DFT results

Formula & System & Theory & Remark & Result \\
\hline
wurtzite-phase CdSe (P6_3mc) with an I concentration of 2.4×10²⁰ cm⁻³ (1.39% of the Se sites) & periodic array of neutral dopants, at the undoped r2SCAN+rVV10 lattice, no spin-orbit coupling & LAK on r2SCAN geometries & not checked against measurements & E$_F$ − E$_C$ 0.735 eV \\
OH-terminated α-cristobalite SiO$_2$(101) bearing 4.9 single Si–OH groups per square nanometer & C atom (in C12H29O4Zr; bonded to 3 H and C; one of 8 alike) of reacted Zr(OiPr)4 (turned into C12H29O4Zr (with H from the slab, on O)), coverage 0.61 per nm² & r2SCAN on r2SCAN+rVV10 geometries & other products may be lower & atoms-in-molecules (AIM) charge on C in the ground state -0.01 e; atoms-in-molecules (AIM) charge on C with the core vacancy present and its charge counted -1.10 e; screening electrons gained by the adsorbate with the core hole (Bader count, which overstates charge transfer) 0.08; range of initial-state C 1s core-level shifts among like atoms (max − min) 0.51 eV \\
O/Ir(111) at θ = 1/4 ML, fcc hollow sites, (2×2) & band of the C-H stretch of CH bonded to two C and Ru (the lower in wavenumber of 2 such; one mode per cell) at the reacting site after the step Ru(EtCp)2 → C14H17Ru* + H* (Ru(EtCp)2 dissociates at a C-H bond of an ethyl's CH3), 1.0 nm² cell & GGA-PBEsol & the product may have lower forms & average bond length for the stretching mode 1.096 Å \\
MgCl2(10-14) & reaction Mg* + 2 Cl* + SMe2(g) → Mg vacancy + MgCl2(SMe2)(g) at a top Mg atom (originally bonded to 5 Cl), 1.56 nm² cell & ωB97M-V//r2SCAN+rVV10 & not checked against measurements & energy change of the overall reaction per etched atom 2.42 eV \\
gas-phase ligand exchange Cu(iPr-amd) + SiH(CH3)3 → CuH + Si(CH3)3(N(C(CH3)(NCH(CH3)2))(CH(CH3)2)) & iPr-amd: N,N'-diisopropylacetamidinate & ωB97X-D3(BJ) & - & Δ$_r$S(298 K, 1 bar) -38.9 J/(mol K); zero-point energy correction to the reaction enthalpy -1.4 kJ/mol \\
anatase TiO$_2$ & $\mathrm{Co_{Ti}}$, charge +1, spin 1, about Cs symmetry, nucleus: Ti with 6 O at 1.93 to 1.97 Å, 3.72 Å from the atom with the most spin & r2SCAN on HSE06 geometries & a lower, rearranged state exists & spin density integrated over the atom's Voronoi cell 0.003 electrons \\
(001)-oriented monoclinic ZrO$_2$ after surface hydroxylation (7.5 × 10¹⁴ OH/cm² in bridging sites) & surface Zr atom (bonded to 6 O, and to N of the adsorbate; 1.0 Å below the adsorbate-free surface's top heavy atom) beside the adsorbed product of the step O-H* + Zr(NMe2)4 → O-Zr(NMe2)3* + HNMe2, coverage 0.93 per nm² & r2SCAN ΔSCF on r2SCAN+rVV10 geometries & its lab check passed, but had no case like this; the product may have lower forms; less sure for a transition metal in a compound & Zr 3d5/2 BE shift from the substrate signal -0.14 eV; initial-state contribution to the substrate-referenced zirconium 3d5/2 binding-energy shift -0.15 eV; core-hole screening contribution to the Zr 3d5/2 BE shift relative to the substrate signal 0.01 eV \\
O_i at the a-SiO$_2$/a-InGaZnO$_4$ interface (model no. 2) & 0.4 Å into the amorphous SiO2 from interface 2, bonded to 2 O at charge +2, bonded to 1 Si + 2 Zn at charge -2 & HSE06 & one site in one model; shallow levels aren't counted; includes a wider rearrangement of the stack; the defect moves or rebonds away from this site & equilibrium trap charge state with E$_F$ at E$_v$ of a-InGaZnO$_4$ 2 e; stable charge state at the CBM of amorphous InGaZnO$_4$ -2 e \\
monoclinic Ga$_2$O$_3$ & $\mathrm{Ca_{Ga}}$–$\mathrm{v_{Ga}}$, on the Ga site with 4 O neighbours at a mean 1.84 Å and the Ga site with 6 O neighbours at a mean 2.00 Å, net spin 1 μB at charge +1 and 2 μB at charge 0 & r²SCAN & the same atoms are lower as another defect; the spin is unsure; may be a broken-symmetry spin state; the carrier changes its orbital on the way; the host also self-traps holes; from an extrapolated curve; such barriers missed their lab check, and real ones can be far lower & classical thermal barrier for hole capture from the 1D configuration-coordinate model, starting charge state 0 0.10 eV; Marcus hole-capture barrier, q = 0 0.10 eV \\
F/H-terminated AlN(10$\bar{1}$0) (one F per surface Al, one H per surface N) & etch step *Al + *NH + HF(g) + HF(g) → *Al-F + *NH-H + HF(g) (HF splitting its H-F bond over Al and NH, with a second HF as the proton's relay), 0.93 nm² cell & r2SCAN+rVV10 & - & slab HOMO energy vs. vacuum before the reaction step -8.55 eV; slab LUMO energy vs. vacuum before the reaction step -3.28 eV \\
monoclinic HfO$_2$ & $\mathrm{F_{O}}$–$\mathrm{La_{Hf}}$, in its lowest form at each charge & HSE06 & not checked against measurements & formation energy change ΔE$_{form}$ of the defect in charge state 0 for a -1.5% hydrostatic change in cell volume 270 meV; formation energy change ΔE$_{form}$ of the defect in charge state 0 for a +1.5% hydrostatic change in cell volume -289 meV; E$_{form}$(ε$_{biax}$ = -2%) − E$_{form}$(ε$_{biax}$ = 0), (001) plane, q = 0 487 meV; E$_{form}$(ε$_{biax}$ = +2%) − E$_{form}$(ε$_{biax}$ = 0), (001) plane, q = 0 -540 meV; strain-induced shift in formation energy for charge state q = 0, uniaxial stress along [100], ε = -1% 93 meV; strain-induced shift in formation energy for charge state q = 0, uniaxial stress along [100], ε = +1% -105 meV \\
corundum (Al$_2$O$_3$) & Al-site vanadium, charge +1, spin 1/2, about C1 symmetry, nucleus: Al with 6 O at 1.83 to 2.00 Å, 2.83 Å from the atom with the most spin & HSE06 & the isotropic part lacks core polarization & smallest-magnitude principal value of the ²⁷Al hyperfine tensor 12.0 MHz; ²⁷Al principal hyperfine constant A$_{ii}$ (middle in magnitude) 12.2 MHz; largest-magnitude principal component of A(²⁷Al) 15.6 MHz \\